formula; space group; system; functional; remark; result
AgBCl₄; No. 112; -; r2SCAN+rVV10; -; "energy above hull 57 meV/atom; cohesive energy 3.40 eV/atom; density 2.81 g/cm³"
LiTl2CrF6; Fm-3m; -; r2SCAN+U shifted to the HSE06 gap; -; "refractive index at long wavelengths 1.79; electronic permittivity 3.20; refractive index at 589 nm 1.82; Abbe number 39; onset of direct absorption at 1 per μm 4.80 eV; calculated onset above band gap 0.32 eV"
SiSCl; No. 2; -; r2SCAN+rVV10; -; "mean Bader basin volume (Si) 9.0 Å³; mean Bader basin volume (S) 35.8 Å³; mean Bader basin volume (Cl) 33.8 Å³"
Pd5SiBi; P4/mmm; -; r2SCAN; -; "reflectance (450 nm) 56 %; reflectance (550 nm) 58 %; reflectance (633 nm) 61 %; reflectance (650 nm) 61 %"
Er₆Ni₂Ga; No. 71; -; r2SCAN; -; "permittivity at 633 nm (ε1) -3.7; permittivity at 633 nm (ε2) 21"
SrSnSe₂; No. 11; -; r2SCAN+rVV10 shifted to the HSE06 gap; -; "refractive index at long wavelengths 3.31; electronic permittivity 11.0; refractive index at 589 nm 3.70; birefringence at long wavelengths 0.669; birefringence at 589 nm 0.679; onset of direct absorption at 1 per μm 0.96 eV"
V4SnC2P; P-6m2; -; r2SCAN; -; "field gradient Vzz (Sn) -26.8 ×10²¹ V/m²; field gradient's asymmetry (Sn) 0.04; field gradient Vzz (C) 0.35 ×10²¹ V/m²; field gradient's asymmetry (C) 0.14; field gradient Vzz (P) -3.43 ×10²¹ V/m²; field gradient's asymmetry (P) 0.06"
YHf₃N₄; No. 194; -; r2SCAN; metallic, and in good metals electrons carry most of the heat; "bulk over shear modulus 1.49; longitudinal sound speed 6.31 km/s; transverse sound speed 3.76 km/s; mean sound speed 4.16 km/s; Debye temperature 538 K; minimum lattice thermal conductivity 1.5 W/(m K)"
BaAg₂SiSe₂S₂; No. 5; -; r2SCAN+rVV10 shifted to the HSE06 gap; -; "refractive index at long wavelengths 2.47; electronic permittivity 6.11; refractive index at 589 nm 2.64; birefringence at long wavelengths 0.147; birefringence at 589 nm 0.182; onset of direct absorption at 1 per μm 2.88 eV"
Mn₅(AsO₄)₃Cl; No. 176; -; r2SCAN+U; -; distance to the next valence band of its spin 0.17 eV
Y₂MgSn₉; No. 123; 119Sn Mössbauer spectroscopy; r2SCAN; -; mean isomer shift against CaSnO3 or SnO2 2.57 mm/s
C₂₀H₁₀La₂O₁₈; No. 2; -; r2SCAN+rVV10; -; "elastic constant (C11) 72.9 GPa; elastic constant (C12) 44.7 GPa; elastic constant (C13) 34.8 GPa; elastic constant (C22) 127 GPa; elastic constant (C23) 34.7 GPa; elastic constant (C33) 42.2 GPa"
CsIF₈; No. 129; -; r2SCAN; -; "calculated least direct gap 2.58 eV; calculated band gap with spin-orbit coupling 2.58 eV"
Sr₂Ir₅Si₄; No. 69; -; r2SCAN; -; "nearest neighbours (Ir–Si) 2.38 Å; nearest neighbours (Sr–Si) 3.29 Å"
La₄Mg₇Ge₆; No. 12; -; r2SCAN; -; "states at the Fermi level per eV per atom of its element (La 5d) 0.75; states at the Fermi level per eV per atom of its element (La 4f) 0.063; states at the Fermi level per eV per atom of its element (Ge 4s) 0.010; states at the Fermi level per eV per atom of its element (Ge 4p) 0.15"
Y₂IrCu₃Ge₄; No. 115; 193Ir Mössbauer spectroscopy; r2SCAN; -; isomer shift against Ir metal (Ir) -0.08 mm/s
Yb₄Ni₂C₅; No. 25; -; r2SCAN; -; "electrons per atom (filled shells, C 2p) 3.2; band centre from the Fermi level (filled shells, C 2p) -4.08 eV"
RaPu(PO₄)₂; No. 15; -; r2SCAN; -; "nearest neighbours (P–O) 1.54 Å; nearest neighbours (Pu–O) 2.32 Å; nearest neighbours (Ra–O) 2.88 Å"
Sr₂GaSbS₅; No. 36; -; r2SCAN; -; "electron mass (along a) 0.18 m_e; electron mass (along c) 0.66 m_e; electron mass (along b) 1.8 m_e"
Ba6GaN; R-3; -; r2SCAN; -; volume 45.9 Å³/atom
Ac₂Be₂SiO₇; No. 113; -; r2SCAN; -; mean electron mass 0.45 m_e
CuTaF₆; No. 12; -; r2SCAN+rVV10; -; "electrons per atom (filled shells, Cu 3d) 9.8; band centre from the valence band top (filled shells, Cu 3d) -0.57 eV; electrons per atom (filled shells, Ta 5d) 2.0; band centre from the valence band top (filled shells, Ta 5d) -7.87 eV; electrons per atom (filled shells, F 2p) 5.5; band centre from the valence band top (filled shells, F 2p) -6.53 eV"
Ir₂WGa; No. 123; -; r2SCAN; -; "elastic constant (C11) 573 GPa; elastic constant (C12) 134 GPa; elastic constant (C13) 220 GPa; elastic constant (C33) 363 GPa; elastic constant (C44) 142 GPa; elastic constant (C66) 120 GPa"
Ba2Pd5Sn4; Fmmm; -; r2SCAN; -; "field gradient Vzz (Ba) 8.70 ×10²¹ V/m²; field gradient's asymmetry (Ba) 0.66; quadrupole coupling size (Ba) 49.7 MHz; highest NQR line (Ba) 26.6 MHz; field gradient Vzz (Sn) -11.5 ×10²¹ V/m²; field gradient's asymmetry (Sn) 0.71"
C₃₆H₄₄; No. 2; -; r2SCAN+rVV10; -; "elastic constant (C11) 34.8 GPa; elastic constant (C12) 13.9 GPa; elastic constant (C13) 7.2 GPa; elastic constant (C22) 18.6 GPa; elastic constant (C23) 7.6 GPa; elastic constant (C33) 24.4 GPa"
BiInS₂; No. 166; -; r2SCAN+rVV10; -; "absorption of a small sphere in water (400 to 700 nm) 11 μm²/μm³; absorption of a small sphere in water (700 to 1350 nm) 2.3 μm²/μm³"
ZrTiMn2; P4/mmm; -; r2SCAN; -; "colour CIELAB (L*) 71; colour CIELAB (a*) 3; colour CIELAB (b*) -1; colour CIELAB (C*) 3"
BaNdZn₃GaO₇; No. 186; -; r2SCAN; -; "quadrupole coupling size (Zn) 13.9 MHz; highest NQR line (Zn) 4.00 MHz; field gradient Vzz (Ga) 2.17 ×10²¹ V/m²; field gradient's asymmetry (Ga) 0.00; quadrupole coupling size (Ga) 8.99 MHz; highest NQR line (Ga) 4.50 MHz"
Pt₅Sn; No. 12; -; r2SCAN; -; "interband ε2 (0.5 eV) 99; interband ε2 (0.75 eV) 64; interband ε2 (1 eV) 49; interband ε2 (1.25 eV) 46; interband ε2 (1.5 eV) 38; interband ε2 (2 eV) 23"
Sc₆Ni₂Ge; No. 71; -; r2SCAN; -; "interband ε2 (3 eV) 13; interband ε2 (5 eV) 7.8"
CsHgAl₂I₈; No. 147; -; HSE06; -; sizes of the largest moments within atomic spheres (Hg) 0.38 μB
Ta₅VMo₆; No. 71; -; r2SCAN; -; "mean Bader charge (Ta) 0.53 e; mean Bader charge (V) 0.74 e; mean Bader charge (Mo) -0.57 e"